Calculated properties

Formula  Symmetry  Case  Method  Remark  Result
Mg2C  Fm-3m  holes  HSE06 + SOC  -  600 K Seebeck coefficient when doped to 1e+18 carriers per cubic centimeter 760 μV K⁻¹; 600 K Seebeck coefficient when doped to 1e+19 carriers per cubic centimeter 562 μV K⁻¹; 600 K Seebeck coefficient when doped to 1e+20 carriers per cubic centimeter 364 μV K⁻¹; 600 K Seebeck coefficient when doped to 1e+21 carriers per cubic centimeter 173 μV K⁻¹
Sr₄MgRe₂O₁₂  R3̄m, No. 166  electron carriers  HSE06 + SOC  -  600 K Seebeck coefficient when doped to 1e+18 carriers per cubic centimeter -774 μV K⁻¹; 600 K Seebeck coefficient when doped to 1e+19 carriers per cubic centimeter -575 μV K⁻¹; 600 K Seebeck coefficient when doped to 1e+20 carriers per cubic centimeter -377 μV K⁻¹; 600 K Seebeck coefficient when doped to 1e+21 carriers per cubic centimeter -180 μV K⁻¹
BaZnV2O7  P21/c  electrons  r2SCAN + SOC  The electrons are so heavy that they may hop rather than move in bands, which the calculation assumes  600 K Seebeck coefficient when doped to 1e+18 carriers per cubic centimeter -793 μV K⁻¹; 600 K Seebeck coefficient when doped to 1e+19 carriers per cubic centimeter -595 μV K⁻¹; 600 K Seebeck coefficient when doped to 1e+20 carriers per cubic centimeter -396 μV K⁻¹; 600 K Seebeck coefficient when doped to 1e+21 carriers per cubic centimeter -195 μV K⁻¹
tetragonal indium monotelluride  -  mobile holes (h⁺)  r2SCAN + SOC  The undoped crystal's own electrons and holes change the coefficient by 10 μV/K or more up to 10¹⁹ per cm³ at 300 K, up to 10²⁰ at 600 K and up to 10²⁰ at 900 K, and the second set's often at heavier doping and lower temperature too. Those values, of which some even have their sign reversed, hang on the overlap, and on giving electrons and holes the same relaxation time. r2SCAN can close a real gap. HSE06 gives these bands a gap of 0.15 eV  600 K Seebeck coefficient when doped to 1e+18 carriers per cubic centimeter -63 μV K⁻¹; 600 K Seebeck coefficient when doped to 1e+19 carriers per cubic centimeter -41 μV K⁻¹; 600 K Seebeck coefficient when doped to 1e+20 carriers per cubic centimeter 75 μV K⁻¹
YAgSn  P63mc  holes  HSE06 + SOC  -  600 K Seebeck coefficient when doped to 1e+18 carriers per cubic centimeter -23 μV K⁻¹; 600 K Seebeck coefficient when doped to 1e+19 carriers per cubic centimeter -23 μV K⁻¹; 600 K Seebeck coefficient when doped to 1e+20 carriers per cubic centimeter -21 μV K⁻¹; 600 K Seebeck coefficient when doped to 1e+21 carriers per cubic centimeter 21 μV K⁻¹
MgHgSeS  R3m  electrons  HSE06 + SOC  -  600 K Seebeck coefficient when doped to 1e+18 carriers per cubic centimeter -323 μV K⁻¹; 600 K Seebeck coefficient when doped to 1e+19 carriers per cubic centimeter -146 μV K⁻¹; 600 K Seebeck coefficient when doped to 1e+20 carriers per cubic centimeter -46 μV K⁻¹
cubic K₂LiAlF₆  Fm3̄m, No. 225  mobile holes (h⁺)  HSE06 + SOC  -  600 K Seebeck coefficient when doped to 1e+18 carriers per cubic centimeter 867 μV K⁻¹; 600 K Seebeck coefficient when doped to 1e+19 carriers per cubic centimeter 668 μV K⁻¹; 600 K Seebeck coefficient when doped to 1e+20 carriers per cubic centimeter 470 μV K⁻¹; 600 K Seebeck coefficient when doped to 1e+21 carriers per cubic centimeter 271 μV K⁻¹
CsSn2Br5  I4/mcm  holes  HSE06 + SOC  -  600 K Seebeck coefficient when doped to 1e+18 carriers per cubic centimeter 764 μV K⁻¹; 600 K Seebeck coefficient when doped to 1e+19 carriers per cubic centimeter 565 μV K⁻¹; 600 K Seebeck coefficient when doped to 1e+20 carriers per cubic centimeter 367 μV K⁻¹; 600 K Seebeck coefficient when doped to 1e+21 carriers per cubic centimeter 170 μV K⁻¹
AuAlTe₂  Ibam, No. 72  electron carriers  HSE06 + SOC  -  600 K Seebeck coefficient when doped to 1e+18 carriers per cubic centimeter -402 μV K⁻¹; 600 K Seebeck coefficient when doped to 1e+19 carriers per cubic centimeter -212 μV K⁻¹; 600 K Seebeck coefficient when doped to 1e+20 carriers per cubic centimeter -72 μV K⁻¹
Lu₂O₂(O₂)  C2/m, No. 12  electron carriers  HSE06 + SOC  -  600 K Seebeck coefficient when doped to 1e+18 carriers per cubic centimeter -797 μV K⁻¹; 600 K Seebeck coefficient when doped to 1e+19 carriers per cubic centimeter -599 μV K⁻¹; 600 K Seebeck coefficient when doped to 1e+20 carriers per cubic centimeter -401 μV K⁻¹; 600 K Seebeck coefficient when doped to 1e+21 carriers per cubic centimeter -205 μV K⁻¹
potassium dithiomolybdate  C2/c, No. 15  mobile holes (h⁺)  HSE06 + SOC  -  600 K Seebeck coefficient when doped to 1e+18 carriers per cubic centimeter 705 μV K⁻¹; 600 K Seebeck coefficient when doped to 1e+19 carriers per cubic centimeter 506 μV K⁻¹; 600 K Seebeck coefficient when doped to 1e+20 carriers per cubic centimeter 308 μV K⁻¹; 600 K Seebeck coefficient when doped to 1e+21 carriers per cubic centimeter 111 μV K⁻¹
PtGeSe₄  C2/m, No. 12  mobile holes (h⁺)  HSE06 + SOC  -  600 K Seebeck coefficient when doped to 1e+18 carriers per cubic centimeter 534 μV K⁻¹; 600 K Seebeck coefficient when doped to 1e+19 carriers per cubic centimeter 337 μV K⁻¹; 600 K Seebeck coefficient when doped to 1e+20 carriers per cubic centimeter 156 μV K⁻¹; 600 K Seebeck coefficient when doped to 1e+21 carriers per cubic centimeter 54 μV K⁻¹
Bi₂Se₂S  R3̄m, No. 166  electron carriers  HSE06 + SOC  -  600 K Seebeck coefficient when doped to 1e+18 carriers per cubic centimeter -149 μV K⁻¹; 600 K Seebeck coefficient when doped to 1e+19 carriers per cubic centimeter -159 μV K⁻¹; 600 K Seebeck coefficient when doped to 1e+20 carriers per cubic centimeter -75 μV K⁻¹
epsilon-Ag2V4O11  C2/m  holes  HSE06 + SOC  -  600 K Seebeck coefficient when doped to 1e+18 carriers per cubic centimeter 743 μV K⁻¹; 600 K Seebeck coefficient when doped to 1e+19 carriers per cubic centimeter 545 μV K⁻¹; 600 K Seebeck coefficient when doped to 1e+20 carriers per cubic centimeter 347 μV K⁻¹; 600 K Seebeck coefficient when doped to 1e+21 carriers per cubic centimeter 151 μV K⁻¹
bismuth(III) sulfide  R3̄m, No. 166  electron carriers  HSE06 + SOC  -  600 K Seebeck coefficient when doped to 1e+18 carriers per cubic centimeter -432 μV K⁻¹; 600 K Seebeck coefficient when doped to 1e+19 carriers per cubic centimeter -246 μV K⁻¹; 600 K Seebeck coefficient when doped to 1e+20 carriers per cubic centimeter -98 μV K⁻¹
Ruddlesden-Popper barium orthoplumbate  I4/mmm, No. 139  electron carriers  r2SCAN + SOC  -  600 K Seebeck coefficient when doped to 1e+18 carriers per cubic centimeter -489 μV K⁻¹; 600 K Seebeck coefficient when doped to 1e+19 carriers per cubic centimeter -294 μV K⁻¹; 600 K Seebeck coefficient when doped to 1e+20 carriers per cubic centimeter -124 μV K⁻¹